Simulation summary

cubic ZnS (F-43m) with Cl on 1.56% of the S sites (4.0×10²⁰ cm⁻³) (periodic array of neutral dopants, at the undoped r2SCAN lattice, no spin-orbit coupling) was studied in TASK on r2SCAN geometries (remark: not checked against measurements), where its dopant scattering potential for electrons (rms matrix element times cell volume, between states 0.51 Å⁻¹ apart and 0.81 eV from the band edge) equals 120 eV Å³.
Zn2SnO4 (P4122), with 6.25% of Zn replaced by Zr (1.5 × 10^21 cm^-3) (periodically repeated neutral dopants, site with 6 O neighbors and point symmetry 2, r2SCAN lattice constants of the pristine host, no SOC) was studied in TASK on r2SCAN geometries (remark: not checked against measurements; another form is close in energy, and other methods may prefer it), where its dopant scattering potential for electrons (rms matrix element times cell volume, between states 0.81 Å⁻¹ apart and 1.69 eV from the band edge) equals 33 eV Å³.
Within TASK on r2SCAN geometries, Cl-substituted anatase TiO2 (I41/amd) ([Cl] = 1.8×10²¹ cm⁻³, 3.12% of O sites) (periodic array of neutral dopants, undoped r2SCAN lattice, site symmetry m, no SOC) (remark: not checked against measurements) is found to have a dopant scattering potential for electrons (rms matrix element times cell volume, between states 0.66 Å⁻¹ apart and 0.12 eV from the band edge) of 28 eV Å³.
Within TASK on r2SCAN geometries, 3C-SiC (space group F-43m) doped with 1.5×10²¹ cm⁻³ V occupying 3.12% of the Si sites (periodic dopant array, charge state q = 0, cell fixed to the undoped r2SCAN lattice, local symmetry -42m, no SOC) (remark: not checked against measurements; another form is close in energy, and other methods may prefer it) is found to have a dopant scattering potential for electrons (rms matrix element times cell volume, between states 1.44 Å⁻¹ apart and 0.00 eV from the band edge) of 3 eV Å³.
Within LAK on r2SCAN geometries, BAs (F-43m) with S on 1.56% of the As sites (5.7×10²⁰ cm⁻³) (periodic array of neutral dopants, at the undoped r2SCAN lattice, no spin-orbit coupling) (remark: not checked against measurements) is found to have a dopant scattering potential for electrons (rms matrix element times cell volume, between states 0.66 Å⁻¹ apart and 0.01 eV from the band edge) of 25 eV Å³.
Within TASK on r2SCAN geometries, cubic SrTiO3 (Pm-3m) containing 1.0×10²¹ cm⁻³ substitutional Cl on O sites (2.08% site fraction) (neutral dopants on a regular lattice, r2SCAN cell of the dopant-free crystal, SOC off) (remark: not checked against measurements; forms that distort the whole host were lower) is found to have a dopant scattering potential for electrons (rms matrix element times cell volume, between states 0.80 Å⁻¹ apart and 0.09 eV from the band edge) of 9 eV Å³.